Tl3BiTeS2 (P212121)
functional: r²SCAN+rVV10
formation energy per atom: -0.37 eV per atom

rhombohedral Pb3ErRhO6 (#167)
functional: r2SCAN
formation energy per atom: -1.67 eV per atom